* V₂S₅ (C2/c, #15): r2SCAN meta-GGA D_calc 3.384 g/cm^3, mean nearest-neighbour distance 2.142 Å, lattice parameter a 15.18 Å, b 5.873 Å, lattice parameter c 5.916 Å, conventional-cell β 102.6 deg; vs measured: V2S5 (phase not stated): density = 3 g/cm³ (specific gravity)
* CdZnTe2 (P-4m2): HSE06 hybrid DFT D_calc 5.604 g/cm^3, mean nearest-neighbour distance 2.735 Å, lattice parameter a 4.481 Å, lattice parameter c 12.78 Å, average Cd-site bond length (4 nearest neighbors) 2.822 Å
* NaLiCo2O4 (R-3m), 1 + 1 superlattice: r2SCAN meta-GGA D_calc 5.109 g/cm^3, mean nearest-neighbour distance 1.991 Å, lattice parameter a 2.846 Å, lattice parameter c 29.45 Å, average distance from Li to its 6 nearest neighbors 2.098 Å, average distance from Na to its 6 nearest neighbors 2.296 Å
* LiAlTe₂ (P3̄m1, #164): r2SCAN meta-GGA D_calc 4.948 g/cm^3, mean nearest-neighbour distance 2.855 Å, lattice parameter a 4.042 Å, lattice parameter c 6.860 Å, average Te-site bond length (6 nearest neighbors) 2.898 Å
* RbNaH2I4 (I222): r2SCAN meta-GGA D_calc 3.543 g/cm^3, mean nearest-neighbour distance 2.301 Å, lattice parameter a 7.318 Å, b 8.604 Å, lattice parameter c 9.201 Å, average Na-site bond length (4 nearest neighbors) 3.147 Å
* KAuCdS2 (P2/c): r2SCAN meta-GGA D_calc 5.229 g/cm^3, mean nearest-neighbour distance 2.556 Å, lattice parameter a 7.001 Å, b 5.407 Å, lattice parameter c 7.153 Å, conventional-cell β 104.6 deg
* Cs2PdH4 (I4/mmm): HSE06 hybrid DFT D_calc 3.543 g/cm^3, mean nearest-neighbour distance 2.087 Å, lattice parameter a 6.424 Å, lattice parameter c 8.546 Å, average Cs-site bond length (8 nearest neighbors) 3.180 Å
* BeZn5S3Te3 (P3m1): r2SCAN meta-GGA D_calc 4.904 g/cm^3, mean nearest-neighbour distance 2.361 Å, lattice parameter a 4.012 Å, lattice parameter c 19.80 Å, average Be-site bond length (4 nearest neighbors) 2.380 Å
* HfSi₅Mo₂Ru₄ (I4/mmm, #139): r2SCAN meta-GGA D_calc 9.338 g/cm^3, mean nearest-neighbour distance 2.562 Å, lattice parameter a 4.213 Å, lattice parameter c 18.33 Å, average Hf-site bond length (8 nearest neighbors) 2.661 Å
* SbAl₃P₄ (P3m1, #156): r2SCAN meta-GGA D_calc 2.960 g/cm^3, mean nearest-neighbour distance 2.401 Å, lattice parameter a 3.891 Å, lattice parameter c 13.97 Å, average Sb-site bond length (4 nearest neighbors) 2.758 Å
* Cs2RuBr6 (Fm-3m): r2SCAN meta-GGA D_calc 4.523 g/cm^3, mean nearest-neighbour distance 2.791 Å, lattice parameter a 10.75 Å, average Cs-site bond length (12 nearest neighbors) 3.806 Å
* Mo₃WN₈ (P6̄m2, #187): r2SCAN meta-GGA D_calc 8.532 g/cm^3, mean nearest-neighbour distance 1.627 Å, lattice parameter a 5.815 Å, lattice parameter c 3.879 Å, average distance from Mo to its 6 nearest neighbors 2.091 Å, average distance from W to its 6 nearest neighbors 2.077 Å